Task: estimate the r2SCAN+rVV10 result for Pt(111) bonded to polar orthorhombic hafnia-structured HfO2(110) (remark: this method failed a lab check: a work of adhesion's change between two substrates).
Answer: work of interfacial separation per unit area 1.69 J m⁻², work of adhesion (capped at twice the metal surface energy) 1.69 J m⁻² and wetting angle 101 degrees

Task: estimate the r2SCAN+rVV10 result for Pnnm FeP2(010) on P21/m TiS3(001).
Answer: interface separation energy 0.27 J m⁻², closest atomic contact across the interface 2.18 angstrom and dipole potential step across the interface 0.19 eV

Q: What does r2SCAN+rVV10 give for AlInAs2(100) [P-4m2] [zincblende (110)] on InP(110) [F-43m]?
A: The interface separation work (W_sep) is 1.82 J m⁻², the minimum atom–atom separation across the interface is 2.37 angstrom and the potential energy step across the interfacial dipole layer is 0.09 eV.

Q: What does r2SCAN+rVV10 give for Ir(110) [Fm-3m] on BAs(110) [F-43m] (remark: this method failed a lab check: work of separation)?
A: The interface separation energy is 4.14 J m⁻².

Q: What does r2SCAN+rVV10 give for Fm-3m Ag(111) on Pmmn Ag3Sn(100)?
A: The interface separation energy is 2.10 J m⁻², the closest atomic contact across the interface is 2.89 angstrom and the Φ(Ag) − Φ(Ag3Sn) is -0.27 eV.

Task: estimate the r2SCAN+rVV10 result for LaRh2(100) [Fd-3m] on AlInP2(100) [P-4m2] [zincblende (110)] (remark: this method failed a lab check: work of separation).
Answer: interface separation energy 2.49 J m⁻²

Q: What does r2SCAN+rVV10 give for C2/m Ni3Sn4(100) on C2/m As2Te3(100) (remark: this method failed a lab check: work of separation)?
A: The interface separation energy is 1.57 J m⁻².

Q: What does r2SCAN+rVV10 give for TiH2(101) [I4/mmm] on Ca4Bi2O(001) [I4/mmm] (remark: this method failed a lab check: work of separation)?
A: The interface separation energy is 0.77 J m⁻².

Q: What does r2SCAN+rVV10 give for BaTiSi3O9(0001) [P-6c2] on MoS2(0001) [R3m]?
A: The interface separation energy is 0.33 J m⁻², the closest atomic contact across the interface is 3.05 angstrom and the dipole potential step across the interface is 0.17 eV.

Task: estimate the r2SCAN+rVV10 result for Ir(111) bonded to ZrC(001) (remark: this method failed its lab check).
Answer: work of interfacial separation per unit area 3.48 J m⁻², work of adhesion (capped at twice the metal surface energy) 3.48 J m⁻² and wetting angle 79 degrees

Q: What does r2SCAN+rVV10 give for TiSi2(021) [Cmcm] on BN(110) [F-43m] (remark: this method failed a lab check: work of separation)?
A: The interface separation energy is 1.12 J m⁻².

Q: What does r2SCAN+rVV10 give for Zr5Al3C(0001) [P6_3/mcm] on Be(0001) [P6_3/mmc]?
A: The interface separation energy is 3.34 J m⁻², the closest atomic contact across the interface is 2.40 angstrom and the Φ(Zr5Al3C) − Φ(Be) is -1.21 eV.

Task: estimate the r2SCAN+rVV10 result for P63/mmc Ti2AlC(0001) on Pm-3m AuZn(111).
Answer: interface separation energy 3.72 J m⁻², closest atomic contact across the interface 2.65 angstrom and Φ(Ti2AlC) − Φ(AuZn) 0.27 eV

Q: What does r2SCAN+rVV10 give for PdSi(011) [Pnma] on Sr3P4(010) [Fdd2] (remark: this method failed a lab check: work of separation)?
A: The interface separation energy is 1.24 J m⁻².

Task: estimate the r2SCAN+rVV10 result for SiC2N4(100) [Pn-3m] on ZrGeO4(001) [I4_1/a].
Answer: interface separation energy 1.13 J m⁻², closest atomic contact across the interface 1.68 angstrom and dipole potential step across the interface 1.13 eV

Q: What does r2SCAN+rVV10 give for P63/mmc V2AlC(0001) on F-43m AlAs(110) (remark: this method failed a lab check: work of separation)?
A: The interface separation energy is 2.88 J m⁻².